| Formula | Space group | System | Theory | Result |
|---|---|---|---|---|
| GaPSe4 | P-42c | Sb-on-Se substitution, 1/32 substitution | HSE06+D3(BJ) | computed largest energy gap near the Fermi level 0.972 eV; computed E_gap (HOMO-LUMO) 0.898 eV; total spin moment per cell 1 μB; highest spin magnetic moment among all atomic sites 0.169 μB |
| LaY5N6 | C2/m | Hf-on-Y substitution (site 2 of 3), 1/20 substitution | HSE06 | computed largest energy gap near the Fermi level 1.024 eV; computed E_gap (HOMO-LUMO) 0.000 eV |